1. Sn-for-Si substitution at one site 4.5 Å below the Si-terminated hexagonal MoSi2(10-11) surface: rev-vdW-DF2 Sn height above the topmost atoms of the clean surface -4.48 angstrom, off-centre displacement of the tin atom 0.05 angstrom, nearest Sn–Mo separation 2.65 angstrom, nearest Sn–Si separation 2.68 angstrom, Bader charge of the tin atom 0.15 e, largest atomic displacement in the host lattice 0.21 angstrom